Calculated properties

With HISS, we obtain for the (110) surface plane of Mg4Sr (I4/m, #87) (15.2 Å film) (remark: doubtful: it includes the strain energy of another functional's geometry) a surface formation energy of 0.65 J m⁻².
With PBEsol+DMFT, we obtain for the (0001) surface of Rh2Pd3 (R-3m) (11.1 Å film) a calculated energy gap of 0.00 eV.